Computed values

When Ba0.5Sr0.5TiO3 (alloy, Pm-3m) is measured, the electronic permittivity is 5.37 (298 K, square of refractive index, film deposited at 0% OMR, refractive index squared) and the refractive index is 2.45 (film, at 470 nm, 298 K). DFT (PBE) predicts that BaSrTi2O6 [I4mm] has a lowest optical phonon at the zone centre (negative if imaginary) of -97.44 cm⁻¹, a mean electronic relative permittivity of 5.894 and a long-wavelength refractive index (mean over directions) of 2.428.
PET-OMat-S (machine-learned potential) predicts that RbSr3AsSe2 [P4/mmm] has a lowest optical phonon at the zone centre (negative if imaginary) of 15.92 cm⁻¹.
PET-OMAD-S (machine-learned potential) gives hexagonal SeZn (-1.2% biaxial strain in the (10-10) plane) a lowest optical phonon at the zone centre (negative if imaginary) of 50.53 cm⁻¹.
DFT (PBE) gives NbMo3 [Cmmm] a lowest optical phonon at the zone centre (negative if imaginary) of 106.2 cm⁻¹.
MACE-MPA-0 (machine-learned potential) predicts that Ti2ZrMoGe4 [C2/m] has a lowest optical phonon at the zone centre (negative if imaginary) of 74.13 cm⁻¹.
DFT (PBEsol) predicts that Sc2YN3 [I4/mmm] (on the lattice of Sc2InN3) has a lowest optical phonon at the zone centre (negative if imaginary) of -94.70 cm⁻¹.
CHGNet 0.3.0 (machine-learned potential) predicts that zinc-blende InP [F-43m, #216] (+3% biaxial strain in the (001) plane, other dimensions held) has a lowest optical phonon at the zone centre (negative if imaginary) of 182.7 cm⁻¹.
MACE-MPA-0 (machine-learned potential) gives B2 AlCo (-1% uniaxial strain along [111]) a lowest optical phonon at the zone centre (negative if imaginary) of 289.2 cm⁻¹.
In experiments on unstrained AlP (F-43m), the electronic permittivity is 7.54 and the refractive index is 3.03 (near the band gap wavelength). DFT (PBEsol) gives zinc-blende AlP [F-43m, #216] (-4.5% uniaxial strain along [110]) a lowest optical phonon at the zone centre (negative if imaginary) of 441.2 cm⁻¹, a mean electronic relative permittivity of 8.348 and a long-wavelength refractive index (mean over directions) of 2.889.
SevenNet-l3i5 (machine-learned potential) gives AsBaO2Ta [P4/mmm, #123] a lowest optical phonon at the zone centre (negative if imaginary) of -252.8 cm⁻¹.
PET-OMat-S (machine-learned potential) gives TaNbC2 [P-6] a lowest optical phonon at the zone centre (negative if imaginary) of 115.1 cm⁻¹.
DFT (PBE) predicts that BeCd2HgS4 [Pm, #6] has a lowest optical phonon at the zone centre (negative if imaginary) of 29.84 cm⁻¹.
LAK gives Mg3Pd [Pm-3m, #221] a lowest optical phonon at the zone centre (negative if imaginary) of 116.1 cm⁻¹.
DFT (r2SCAN) predicts that ordered ZnS0.5Se0.5 [P3m1, #156] (+2% biaxial strain in the (0001) plane) has a lowest optical phonon at the zone centre (negative if imaginary) of 64.36 cm⁻¹.
DFT (PBE) gives As2CaCd2 [P-3m1, #164] (-1.5% biaxial strain in the (0001) plane, other dimensions held) a lowest optical phonon at the zone centre (negative if imaginary) of 65.37 cm⁻¹.
DFT (r2SCAN) gives In2O [Pn-3m] a lowest optical phonon at the zone centre (negative if imaginary) of -85.75 cm⁻¹.
revPBE gives HfO4Si [Cmmm, #65] (+1.5% uniaxial strain along [001]) a lowest optical phonon at the zone centre (negative if imaginary) of 148.2 cm⁻¹.
SevenNet-0 (machine-learned potential) predicts that CdO2STi [P4/mmm, #123] has a lowest optical phonon at the zone centre (negative if imaginary) of -221.3 cm⁻¹.
DFT (PBEsol) predicts that Hf2KLaO6 [Amm2, #38] has a lowest optical phonon at the zone centre (negative if imaginary) of -27.16 cm⁻¹.
SevenNet-0 (machine-learned potential) predicts that CdF3HMg [Cmcm, #63] has a lowest optical phonon at the zone centre (negative if imaginary) of 71.56 cm⁻¹.
MACE-MPA-0 (machine-learned potential) predicts that In2N5Sc2Y [R-3m, #166] has a lowest optical phonon at the zone centre (negative if imaginary) of 66.12 cm⁻¹.
optB88-vdW predicts that Cl6CsRbSn [F-43m, #216] has a lowest optical phonon at the zone centre (negative if imaginary) of 41.92 cm⁻¹.
PET-OMAD-S (machine-learned potential) gives TiAl2 [Cmmm] (+2% uniaxial strain along [010]) a lowest optical phonon at the zone centre (negative if imaginary) of 206.8 cm⁻¹.
PET-OMat-S (machine-learned potential) predicts that TiFePt2Ni4 [Pmmm] has a lowest optical phonon at the zone centre (negative if imaginary) of 98.89 cm⁻¹.